First-principles data

| crystal | theory | result |
|---|---|---|
| cubic GaSb (111)B/hexagonal CdSe (0001)A | r2SCAN+rVV10 | work of separation (WoS) 1.19 J m-2; d_min (film–substrate) 2.51 Å; interface dipole 0.34 eV |
| orthorhombic MoO3 (100)/tetragonal CdZnTe2 (100) [zincblende (110)] | r2SCAN+rVV10 | work of separation (WoS) 0.19 J m-2; d_min (film–substrate) 3.06 Å; interface dipole 1.12 eV |
| cubic ThN (111)/hexagonal C (0001) | r2SCAN+rVV10 | work of separation (WoS) 1.73 J m-2; d_min (film–substrate) 2.65 Å; contact potential -0.58 eV |
| SnSe2/WTeSe vdW heterojunction | r2SCAN+rVV10 | interlayer binding energy 15.27 meV Å⁻²; interlayer distance d 3.485 Å; interface dipole 0.099 eV |